Simulation summary

HSE06 on r2SCAN geometries gives an O atom (neighbours Ga at 1.83 Å (which has 4 O), Ga at 1.84 Å (4 O), Zn at 2.13 Å (4 O); 3.5 Å from the defect) at an O vacancy (charge +2; the missing O was bonded to 1 Ga and 2 Zn; nearest metals Ga at 1.9 Å, Zn at 2.6 Å, Zn at 3.0 Å, Ga at 3.0 Å and Zn at 3.6 Å) in a-GaZnO (Ga:Zn = 1:2) (remark: such values missed their lab check; a learned potential made the glass) a quadrupole coupling C_Q of ¹⁷O of 5.60 MHz and a field-gradient asymmetry η of 0.64.

LAK on r2SCAN geometries predicts that an O atom (bonded to 3 In and 1 Zn; 3.16 Å from the defect) at an O vacancy with one H 4.2 Å away (charge -1; as H on metal; the missing O was bonded to 4 Zn; the metals nearest to the vacant site are Zn at 1.5 Å, Zn at 1.7 Å, In at 2.1 Å, Zn at 2.7 Å and Zn at 3.3 Å) in amorphous In-Ga-Zn oxide (In:Ga:Zn = 1:1:4) (remark: such values missed their lab check; a learned potential made the glass; it may ionize in a larger cell; metals trap two of the electrons, and in HSE06 such forms are almost never as stable as charge +1) has a quadrupole coupling C_Q of ¹⁷O of 2.29 MHz.

r2SCAN with semicore states gives an O atom (bonded to 2 In and 1 Ga at 1.82 to 2.24 Å) in amorphous In-Ga oxide (In:Ga = 1:2) (defect-free, quenched sample 3) (remark: such values missed their lab check; a learned potential made the glass) a quadrupole coupling C_Q of ¹⁷O of 5.44 MHz.

LAK on r2SCAN geometries predicts that an O atom (bonded to 2 In and 1 Ga; 3.12 Å from the defect) at an O vacancy holding two H (charge +2; as one H on metal and a hydroxyl; the missing O was bonded to 3 In and 1 Ga; nearest metals Ga at 1.8 Å, In at 2.2 Å, In at 2.5 Å, In at 2.8 Å and In at 3.6 Å) in a-In–Ga–Zn–O with cation ratio In:Ga:Zn = 10:1:1 (remark: such values missed their lab check; a learned potential made the glass; includes a lasting rearrangement of the glass) has a quadrupole coupling C_Q of ¹⁷O of 4.33 MHz.

r2SCAN meta-GGA predicts that an O atom (bonded to 2 In and 2 Ga; 3.46 Å from the defect) at interstitial H (charge -1; as a hydroxyl; nearest metals Ga at 2.7 Å, Ga at 2.7 Å, In at 2.8 Å, In at 2.8 Å and Ga at 3.2 Å) in a-InGaO (In:Ga = 3:1) (remark: such values missed their lab check; a learned potential made the glass; metals trap two of the electrons, and in HSE06 such forms are almost never as stable as charge +1; includes a lasting rearrangement of the glass) has a quadrupole coupling C_Q of ¹⁷O of -3.05 MHz and a field-gradient asymmetry η of 0.67.

HSE06 on r2SCAN geometries predicts that an O atom (bonded to 2 In and 2 Zn; 3.13 Å from the defect) at an O vacancy with one H 2.7 Å away (charge -1; as H on metal; the missing O was bonded to 2 In and 2 Zn; the metals nearest to the vacant site are In at 1.7 Å, Zn at 1.9 Å, In at 2.0 Å, Zn at 2.7 Å and Ga at 3.6 Å) in a-In–Ga–Zn–O with cation ratio In:Ga:Zn = 5:1:6 (remark: such values missed their lab check; a learned potential made the glass; it may ionize in a larger cell; metals trap two of the electrons, and in HSE06 such forms are almost never as stable as charge +1) has a quadrupole coupling C_Q of ¹⁷O of 2.10 MHz.

r2SCAN meta-GGA gives an O atom (bonded to 2 In and 1 Ga; 3.04 Å from the defect) at an O vacancy holding one H (charge -1; as H on metal; the missing O was bonded to 2 In and 2 Ga; nearest metals In at 1.9 Å, Ga at 1.9 Å, Ga at 2.1 Å, In at 2.6 Å and Ga at 3.5 Å) in amorphous In-Ga oxide (In:Ga = 2:1) (remark: such values missed their lab check; a learned potential made the glass; metals trap two of the electrons, and in HSE06 such forms are almost never as stable as charge +1) a quadrupole coupling C_Q of ¹⁷O of 4.91 MHz and a field-gradient asymmetry η of 0.27.

LAK on r2SCAN geometries gives an O atom (bonded to 2 In and 1 Ga; 2.58 Å from the defect) at interstitial H (charge -1; as H on metal; nearest metals Zn at 1.6 Å, Ga at 1.8 Å, In at 2.8 Å, In at 3.1 Å and In at 3.3 Å) in a-In–Ga–Zn–O with cation ratio In:Ga:Zn = 2:1:2 (remark: such values missed their lab check; a learned potential made the glass; usually not the lowest form at this charge) a quadrupole coupling C_Q of ¹⁷O of 5.18 MHz.

LAK on r2SCAN geometries gives an O atom (bonded to 2 In and 2 Zn; to 3 In and 2 Zn without the defect; 2.79 Å from the defect) at an O vacancy with one H 3.4 Å away (charge -1; as H on metal; the missing O was bonded to 3 In and 1 Zn; the metals nearest to the vacant site are In at 1.7 Å, Zn at 2.0 Å, Zn at 2.2 Å, Zn at 2.7 Å and Zn at 3.0 Å) in a-InZnO (In:Zn = 1:3) (remark: such values missed their lab check; a learned potential made the glass; it may ionize in a larger cell; metals trap two of the electrons, and in HSE06 such forms are almost never as stable as charge +1) a quadrupole coupling C_Q of ¹⁷O of 2.69 MHz.

r2SCAN meta-GGA predicts that an O atom (bonded to 3 Ga; 2.73 Å from the defect) at interstitial H (charge +1; as a hydroxyl; nearest metals Ga at 2.5 Å, In at 2.6 Å, In at 2.9 Å, Ga at 3.1 Å and Ga at 3.2 Å) in a-InGaO (In:Ga = 1:1) (remark: such values missed their lab check; a learned potential made the glass) has a quadrupole coupling C_Q of ¹⁷O of 3.87 MHz and a field-gradient asymmetry η of 0.73.

LAK on r2SCAN geometries predicts that an O atom (bonded to 4 In at 2.13 to 2.35 Å) in amorphous In2O3 (melt-quench model no. 5, without defects) (remark: such values missed their lab check; a learned potential made the glass) has a quadrupole coupling C_Q of ¹⁷O of -1.24 MHz.

LAK on r2SCAN geometries predicts that an O atom (bonded to 4 In at 2.07 to 2.40 Å) in a-InZnO (In:Zn = 2:1) (melt-quench model no. 5, without defects) (remark: such values missed their lab check; a learned potential made the glass) has a quadrupole coupling C_Q of ¹⁷O of -3.35 MHz.

LAK on r2SCAN geometries predicts that an O atom (bonded to 2 In, 1 Ga and 1 Zn; to 3 In and 1 Zn without the defect; 3.80 Å from the defect) at an O vacancy with one H 3.5 Å away (charge -1; as H on metal; the missing O was bonded to 3 In and 1 Zn; the metals nearest to the vacant site are Zn at 1.5 Å, Zn at 1.7 Å, Zn at 1.8 Å, Zn at 2.4 Å and Zn at 3.2 Å) in amorphous InGaZnO4 (remark: such values missed their lab check; a learned potential made the glass; metals trap two of the electrons, and in HSE06 such forms are almost never as stable as charge +1; includes a lasting rearrangement of the glass) has a quadrupole coupling C_Q of ¹⁷O of 2.23 MHz.

LAK on r2SCAN geometries gives an O atom (bonded to 2 In and 2 Zn; 3.87 Å from the defect) at an O vacancy with one H 3.4 Å away (charge -1; as H on metal; the missing O was bonded to 3 In and 1 Zn; the metals nearest to the vacant site are Zn at 1.6 Å, In at 1.9 Å, In at 1.9 Å, In at 2.8 Å and In at 3.4 Å) in a-InZnO (In:Zn = 1:1) (remark: such values missed their lab check; a learned potential made the glass; it may ionize in a larger cell; metals trap two of the electrons, and in HSE06 such forms are almost never as stable as charge +1) a quadrupole coupling C_Q of ¹⁷O of 3.70 MHz.

r2SCAN meta-GGA predicts that an O atom (bonded to 1 In, 1 Ga and 1 Zn; 3.94 Å from the defect) at an O vacancy with two H 2.2 and 4.7 Å away (charge +2; as one H on metal and a hydroxyl; the missing O was bonded to 2 In, 1 Ga and 1 Zn; the metals nearest to the vacant site are Zn at 2.0 Å, Ga at 2.1 Å, In at 2.5 Å, In at 2.9 Å and Ga at 3.2 Å) in a-In–Ga–Zn–O with cation ratio In:Ga:Zn = 1:2:1 (remark: such values missed their lab check; a learned potential made the glass) has a quadrupole coupling C_Q of ¹⁷O of 4.67 MHz and a field-gradient asymmetry η of 0.65.

HSE06 on r2SCAN geometries gives an O atom (bonded to 1 In, 1 Ga and 2 Zn; 3.02 Å from the defect) at interstitial H (charge -1; as a hydroxyl; nearest metals Ga at 2.4 Å, Ga at 2.7 Å, Ga at 2.7 Å, In at 2.7 Å and In at 2.8 Å) in a-In–Ga–Zn–O with cation ratio In:Ga:Zn = 1:3:2 (remark: such values missed their lab check; a learned potential made the glass; metals trap two of the electrons, and in HSE06 such forms are almost never as stable as charge +1) a quadrupole coupling C_Q of ¹⁷O of 3.21 MHz.

LAK on r2SCAN geometries gives an O atom (bonded to 1 In and 3 Zn; 2.59 Å from the defect) at an O vacancy holding one H (charge -1; as H on metal; the missing O was bonded to 1 Ga and 3 Zn; nearest metals Zn at 1.7 Å, Ga at 1.8 Å, Zn at 2.1 Å, Zn at 2.1 Å and Ga at 3.4 Å) in a-In–Ga–Zn–O with cation ratio In:Ga:Zn = 1:3:6 (remark: such values missed their lab check; a learned potential made the glass; it may ionize in a larger cell; metals trap two of the electrons, and in HSE06 such forms are almost never as stable as charge +1) a quadrupole coupling C_Q of ¹⁷O of 2.74 MHz.

HSE06 on r2SCAN geometries predicts that an O atom (bonded to 2 Ga and 1 Zn; 1.66 Å from the defect) at interstitial H (charge -1; as a hydroxyl; nearest metals Ga at 2.4 Å, Ga at 2.4 Å, Ga at 2.7 Å, Zn at 2.8 Å and Ga at 3.1 Å) in a-GaZnO (Ga:Zn = 2:1) (remark: such values missed their lab check; a learned potential made the glass; metals trap two of the electrons; includes a lasting rearrangement of the glass; the sign means little, as η is near 1) has a quadrupole coupling C_Q of ¹⁷O of 3.97 MHz.

r2SCAN meta-GGA gives an O atom (bonded to 1 In, 1 Ga and 2 Zn; 2.76 Å from the defect) at an O vacancy holding one H (charge -1; as H on metal; the missing O was bonded to 2 In, 1 Ga and 1 Zn; nearest metals In at 1.7 Å, Ga at 1.8 Å, Zn at 2.3 Å, In at 2.5 Å and Zn at 3.8 Å) in a-In–Ga–Zn–O with cation ratio In:Ga:Zn = 4:1:1 (remark: such values missed their lab check; a learned potential made the glass; metals trap two of the electrons, and in HSE06 such forms are almost never as stable as charge +1) a quadrupole coupling C_Q of ¹⁷O of 3.22 MHz and a field-gradient asymmetry η of 0.89.

HSE06 on r2SCAN geometries predicts that an O atom (bonded to 1 In, 1 Ga and 2 Zn; 3.97 Å from the defect) at interstitial H (charge +1; as a hydroxyl; nearest metals Ga at 2.2 Å, Ga at 2.4 Å, Zn at 2.5 Å, In at 3.0 Å and In at 3.0 Å) in a-In–Ga–Zn–O with cation ratio In:Ga:Zn = 3:2:1 (remark: such values missed their lab check; a learned potential made the glass; the sign means little, as η is near 1) has a quadrupole coupling C_Q of ¹⁷O of 1.50 MHz.

HSE06 on r2SCAN geometries gives an O atom (bonded to 3 In and 1 Zn; 3.71 Å from the defect) at an O vacancy with one H 2.2 Å away (charge -1; as H on metal; the missing O was bonded to 1 In, 1 Ga and 2 Zn; the metals nearest to the vacant site are Zn at 1.4 Å, Ga at 1.5 Å, Zn at 2.0 Å, In at 2.4 Å and Zn at 3.4 Å) in amorphous In-Ga-Zn oxide (In:Ga:Zn = 4:2:3) (remark: such values missed their lab check; a learned potential made the glass; it may ionize in a larger cell; metals trap two of the electrons, and in HSE06 such forms are almost never as stable as charge +1; the sign means little, as η is near 1) a quadrupole coupling C_Q of ¹⁷O of 1.01 MHz.

LAK on r2SCAN geometries gives an O atom (bonded to 2 Ga and 1 Zn at 1.86 to 1.87 Å) in a-GaZnO (Ga:Zn = 1:1) (melt-quench model no. 6, without defects) (remark: such values missed their lab check; a learned potential made the glass) a quadrupole coupling C_Q of ¹⁷O of 4.76 MHz.

r2SCAN meta-GGA predicts that an O atom (bonded to 3 Ga; 3.76 Å from the defect) at interstitial H (charge -1; as a hydroxyl; nearest metals Ga at 2.4 Å, Ga at 2.6 Å, Zn at 2.7 Å, Ga at 3.0 Å and Ga at 3.2 Å) in a-GaZnO (Ga:Zn = 5:1) (remark: such values missed their lab check; a learned potential made the glass; metals trap two of the electrons; includes a lasting rearrangement of the glass) has a quadrupole coupling C_Q of ¹⁷O of -5.22 MHz and a field-gradient asymmetry η of 0.87.

LAK on r2SCAN geometries predicts that an O atom (bonded to 2 In, 1 Ga and 1 Zn; 2.49 Å from the defect) at an O vacancy holding two H (charge 0; as two H on metals; the missing O was bonded to 1 In, 1 Ga and 2 Zn; nearest metals In at 2.1 Å, Zn at 2.1 Å, Zn at 2.1 Å, Ga at 2.5 Å and Zn at 3.4 Å) in amorphous In-Ga-Zn oxide (In:Ga:Zn = 1:1:2) (remark: such values missed their lab check; a learned potential made the glass; the sign means little, as η is near 1) has a quadrupole coupling C_Q of ¹⁷O of 2.81 MHz.

LAK on r2SCAN geometries gives an O atom (bonded to 3 In and 1 Ga; 3.21 Å from the defect) at an O vacancy holding one H (charge +1; as H on metal; the missing O was bonded to 1 In and 2 Zn; nearest metals Zn at 1.9 Å, Zn at 2.0 Å, In at 2.1 Å, In at 3.3 Å and Ga at 3.4 Å) in a-In–Ga–Zn–O with cation ratio In:Ga:Zn = 3:1:2 (remark: such values missed their lab check; a learned potential made the glass) a quadrupole coupling C_Q of ¹⁷O of 2.45 MHz.

LAK on r2SCAN geometries predicts that an O atom (bonded to 2 Ga and 1 Zn at 1.86 to 1.95 Å) in a-In–Ga–Zn–O with cation ratio In:Ga:Zn = 2:3:1 (melt-quench model no. 7, without defects) (remark: such values missed their lab check; a learned potential made the glass) has a quadrupole coupling C_Q of ¹⁷O of 4.83 MHz.

HSE06 on r2SCAN geometries predicts that an O atom (bonded to 1 In and 2 Ga; 2.50 Å from the defect) at interstitial H (charge -1; as H on metal; nearest metals Ga at 1.5 Å, Ga at 2.6 Å, Ga at 2.6 Å, In at 2.9 Å and Zn at 3.2 Å) in a-In–Ga–Zn–O with cation ratio In:Ga:Zn = 1:4:1 (remark: such values missed their lab check; a learned potential made the glass; usually not the lowest form at this charge; includes a lasting rearrangement of the glass) has a quadrupole coupling C_Q of ¹⁷O of 5.71 MHz.

r2SCAN with semicore states gives an O atom (bonded to 1 Ga and 3 Zn at 1.84 to 2.37 Å) in a-GaZnO (Ga:Zn = 1:5) (melt-quench model no. 3, without defects) (remark: such values missed their lab check; a learned potential made the glass) a quadrupole coupling C_Q of ¹⁷O of 3.25 MHz.

r2SCAN meta-GGA gives an O atom (bonded to 2 In and 2 Zn; 2.98 Å from the defect) at interstitial H (charge -1; as H on metal; nearest metals Zn at 1.6 Å, In at 1.8 Å, Zn at 2.4 Å, Zn at 2.9 Å and Zn at 3.1 Å) in a-InZnO (In:Zn = 1:2) (remark: such values missed their lab check; a learned potential made the glass; usually not the lowest form at this charge) a quadrupole coupling C_Q of ¹⁷O of 2.55 MHz and a field-gradient asymmetry η of 0.23.

r2SCAN meta-GGA gives an O atom (bonded to 3 Ga; 2.81 Å from the defect) at interstitial H (charge -1; as H on metal; nearest metals Ga at 1.5 Å, In at 2.2 Å, Ga at 2.7 Å, Ga at 3.1 Å and Ga at 3.2 Å) in a-InGaO (In:Ga = 1:5) (remark: such values missed their lab check; a learned potential made the glass; usually not the lowest form at this charge) a quadrupole coupling C_Q of ¹⁷O of 3.78 MHz and a field-gradient asymmetry η of 0.72.

LAK on r2SCAN geometries predicts that an O atom (bonded to 4 In; 3.34 Å from the defect) at interstitial H (charge -1; as a hydroxyl; nearest metals Zn at 2.5 Å, In at 2.7 Å, In at 2.9 Å, In at 2.9 Å and In at 3.1 Å) in amorphous In-Zn oxide (In:Zn = 5:1) (remark: such values missed their lab check; a learned potential made the glass; it may ionize in a larger cell; metals trap two of the electrons, and in HSE06 such forms are almost never as stable as charge +1; includes a lasting rearrangement of the glass) has a quadrupole coupling C_Q of ¹⁷O of 1.61 MHz.

HSE06 on r2SCAN geometries predicts that an O atom (bonded to 3 Ga; 3.22 Å from the defect) at an O vacancy (charge +2; the missing O was bonded to 3 Ga; nearest metals Ga at 2.0 Å, Ga at 2.2 Å, Ga at 2.6 Å, Ga at 3.1 Å and Ga at 3.4 Å) in amorphous Ga2O3 (remark: such values missed their lab check; a learned potential made the glass) has a quadrupole coupling C_Q of ¹⁷O of 6.35 MHz.